Simulation summary

compound & space group & system & theory & remark & result & experimental value \\
\hline
WRhNi$_{2}$ & P4/mmm & in the unit cell of TaRhNi$_{2}$ & DFT-HSE06 & - & transverse speed of sound in a polycrystal 2.294 km/s; elastic Debye temperature 328.9 K & - \\
fluorite-type SnO2 & Fm-3m & - & HSE12s & doubtful: it includes the strain energy of another functional's geometry & energy relative to the Fd-3m structure 54.53 meV/atom & - \\
C$_{24}$H$_{12}$B$_{2}$N$_{4}$S$_{4}$ & P-1 & under 2 GPa pressure & HSE06+D3(BJ) & - & calculated band gap 1.19 eV & - \\
C$_{6}$Cl$_{4}$BrNO & P2$_{1}$ & - & r2SCAN+D3(BJ)-ATM & - & volume 17.8 Å³/atom & - \\
LaGa$_{2}$Si$_{2}$ & P-3m1 & in the unit cell of LaAl$_{2}$Si$_{2}$ & SevenNet-0 (machine-learned potential) & - & elastic constant C11 85.29 GPa; elastic constant C12 46.03 GPa; elastic constant C13 53.62 GPa; elastic constant C33 82.91 GPa; elastic constant C44 -19.12 GPa & - \\
beta-cobalt & - & ferromagnetic alignment & TM & - & calculated band gap 0.00 eV & Co (A1, Fm-3m): band gap 0 eV (metallic, no gap) \\
TlYbBr$_{3}$ & Pm-3m & in the unit cell of CsYbBr$_{3}$ & r2SCAN+SOC & 4f levels left out & calculated band gap 3.34 eV & - \\
Cu$_{3}$As$_{2}$O$_{8}$ & P-1 & -2.25% [100] uniaxial strain & r2SCAN+rVV10 & not the ground state & magnetic moment 0.23 μB/atom & - \\
YScAl4N6 & Pm & -1.2% uniaxial strain along [001] & DFT-PBEsol & - & lattice constant a 5.273 Å; lattice constant b 3.052 Å; lattice constant c 7.355 Å; density 4.572 g/cm³; mean distance to the nearest neighbour 2.084 Å; shortest distance from Al to its first shell of neighbours 1.992 Å & - \\
Ba$_{2}$CuFeO$_{3}$S & P4/nmm & -3.6% (100) biaxial strain, out-of-plane dimension fixed & LAK & - & calculated band gap 0.00 eV & - \\
Mg$_{3}$ZnHf$_{4}$Co$_{6}$ & Pm & - & DFT-r2SCAN & - & density 9.161 g/cm³; mean distance to the nearest neighbour 2.564 Å; lattice constant a 7.366 Å; lattice constant b 4.257 Å; lattice constant c 7.390 Å; β of the conventional cell 109.4 ° & - \\
Mo$_{2}$ZnC & R-3m & - & DFT-HSE06 & - & density of states within about 0.2 eV of the Fermi level 0.522 states/eV per atom; mean Fermi velocity 5.045 10⁵ m/s & - \\
LiYPo2 & R-3m & - & PET-MAD-S 1.6 (machine-learned potential) & without LO-TO splitting & highest zone-center phonon 186 cm-1 & - \\
Ge8SiC7 & P3m1 & at 1.5 GPa & rev-vdW-DF2 & - & density of states within about 0.4 eV of the Fermi level 0.248 states/eV per atom & - \\
Hf2Sn & I4/mmm & -1.5% biaxial strain in the (001) plane & DFT-r2SCAN & doubtful: the average over energy may be far from the value at the Fermi level itself, and can even change the other way & density of states within about 0.2 eV of the Fermi level 0.467 states/eV per atom & - \\
Na2BrI & P4/mmm & - & vdW-DF3-opt2 & - & shear modulus (Hill average) 11.34 GPa; Young's modulus (Hill average) 28.59 GPa; elastic constant C11 34.59 GPa; elastic constant C12 16.97 GPa; elastic constant C13 8.04 GPa & - \\